| crystal | space group | case | method | remark | result | experimental value |
|---|---|---|---|---|---|---|
| RhYLaGe | Amm2, no. 38 | - | optB88-vdW | - | density of states within about 0.2 eV of the Fermi level 0.737 states/eV per atom; mean Fermi velocity 2.994 10⁵ m/s | - |
| LaTiPt2Ge2 | P-3m1 | on the lattice of LaScPt2Ge2 | r²SCAN | - | density of states within about 0.2 eV of the Fermi level 0.643 states/eV per atom; Drude plasma energy (mean over directions) 3.241 eV; Drude plasma energy (in the basal plane) 3.112 eV; Drude plasma energy (along c) 3.486 eV; resistivity times mean free path, ρλ (mean over directions) 19.79 10⁻¹⁶ Ω m²; resistivity times mean free path, ρλ (in the basal plane) 21.95 10⁻¹⁶ Ω m² | - |
| BiAl2SbTe4 | P2/m, no. 10 | - | TM | doubtful: it relaxed to a cell whose proportions differ from the given one's by over 8% | density of states within about 0.2 eV of the Fermi level 0.446 states/eV per atom | - |
| AuSr2Ge | Amm2, no. 38 | - | r²SCAN | - | density of states within about 0.2 eV of the Fermi level 0.575 states/eV per atom; mean Fermi velocity 3.473 10⁵ m/s; Drude plasma energy (mean over directions) 2.813 eV; resistivity times mean free path, ρλ (mean over directions) 27.36 10⁻¹⁶ Ω m² | - |
| CrTiC2 | R3m, no. 160 | - | MGGAC | - | density of states within about 0.2 eV of the Fermi level 0.073 states/eV per atom | - |
| NiRu2Nb | P4/mmm, no. 123 | - | LDA | - | density of states within about 0.2 eV of the Fermi level 0.861 states/eV per atom; mean Fermi velocity 4.189 10⁵ m/s | - |
| NiAs-type ScTe | P63/mmc | -2% biaxial strain in the (11-20) plane | HISS | - | density of states within about 0.2 eV of the Fermi level 0.438 states/eV per atom; energy relative to the unstrained cell 8.181 meV/atom; mean in-plane stress, positive in tension -2.648 GPa | - |
| Zn2Si | Fm-3m, no. 225 | biaxial ε_∥ = -2%, (001) plane | HSE12s | - | density of states within about 0.2 eV of the Fermi level 0.165 states/eV per atom; mean Fermi velocity 9.960 10⁵ m/s; energy relative to the unstrained cell 5.713 meV/atom; mean in-plane stress, positive in tension -2.706 GPa | - |
| TaZr2SiC4 | P3m1, no. 156 | biaxial ε_∥ = -1.5%, (11-20) plane | PBEsol | - | density of states within about 0.2 eV of the Fermi level 0.382 states/eV per atom; energy relative to the unstrained cell 5.613 meV/atom; mean in-plane stress, positive in tension -4.143 GPa | - |
| HfZrS2Te2 | P-3m1 | - | rVV10 | - | density of states within about 0.2 eV of the Fermi level 0.345 states/eV per atom; shear modulus (Hill average) 20.18 GPa; Young's modulus (Hill average) 49.98 GPa; elastic constant C11 87.06 GPa; elastic constant C12 15.38 GPa; elastic constant C13 12.93 GPa | - |
| Hf2S | P6_3/mmc, no. 194 | - | mBEEF | doubtful | density of states within about 0.2 eV of the Fermi level 0.435 states/eV per atom | - |
| Ga3Ni2Co | P4/mmm, no. 123 | at a pressure of 2 GPa | r²SCAN | - | density of states within about 0.2 eV of the Fermi level 0.475 states/eV per atom | - |
| Ga2Ni3Mn | P-3m1, no. 164 | biaxial ε_∥ = -0.75%, (0001) plane | LDA | - | density of states within about 0.2 eV of the Fermi level 0.597 states/eV per atom; spin polarisation near the Fermi level -25.70 %; largest spin moment on one atom 3.300 μB | - |
| ordered TaW0.5Mo1.5 | Amm2, no. 38 | - | PBEsol | - | density of states within about 0.2 eV of the Fermi level 0.495 states/eV per atom; shear modulus (Hill average) 111.5 GPa; Young's modulus (Hill average) 292.9 GPa; Drude plasma energy (mean over directions) 7.486 eV; resistivity times mean free path, ρλ (mean over directions) 7.734 10⁻¹⁶ Ω m²; Poisson's ratio (Hill average) 0.314 | - |
| Zr2CuAs4 | P-4m2 | -1.5% biaxial strain in the (001) plane | LDA | - | density of states within about 0.2 eV of the Fermi level 0.248 states/eV per atom; energy relative to the unstrained cell 4.704 meV/atom; mean in-plane stress, positive in tension -2.791 GPa | - |
| PdNb5 | Cmmm, no. 65 | (010)-plane biaxial strain: +2%, cell clamped out of plane | r²SCAN | - | density of states within about 0.2 eV of the Fermi level 0.881 states/eV per atom; energy relative to the unstrained cell 17.00 meV/atom; mean in-plane stress, positive in tension 7.343 GPa | - |
| Fe3Si | Fm-3m | - | r²SCAN+SOC | - | density of states within about 0.2 eV of the Fermi level 0.743 states/eV per atom; largest spin moment on one atom 2.603 μB; largest orbital moment on one atom, in size 0.052 μB | ordered moment = 2.2 μB (D0_3 (AlFe3 type), for Fe, 0 K, C site) |
| Zr2N2Te | P6_3/mmc, no. 194 | - | LDA | - | density of states within about 0.2 eV of the Fermi level 0.120 states/eV per atom | - |
| InP | I4/m, no. 87 | at a pressure of 2 GPa | optB86b-vdW | doubtful | density of states within about 0.2 eV of the Fermi level 0.386 states/eV per atom | - |
| RuVNbC | P-6m2, no. 187 | - | HSEsol | - | density of states within about 0.2 eV of the Fermi level 0.492 states/eV per atom | - |
| Mg2NiAg | Fm-3m | - | LDA | - | density of states within about 0.2 eV of the Fermi level 0.409 states/eV per atom; mean Fermi velocity 8.204 10⁵ m/s; shear modulus (Hill average) 33.30 GPa; Young's modulus (Hill average) 89.35 GPa; elastic constant C11 109.9 GPa; elastic constant C12 86.14 GPa | - |
| Sn2MgTe3 | P-3m1, no. 164 | - | rev-vdW-DF2 | - | density of states within about 0.2 eV of the Fermi level 0.018 states/eV per atom | - |
| GaIn2Hf | I-4m2, no. 119 | - | r²SCAN | - | density of states within about 0.2 eV of the Fermi level 0.303 states/eV per atom; mean Fermi velocity 7.483 10⁵ m/s | - |
| HfSe | P-6m2, no. 187 | in the unit cell of TiSe | r²SCAN | - | density of states within about 0.2 eV of the Fermi level 0.075 states/eV per atom | - |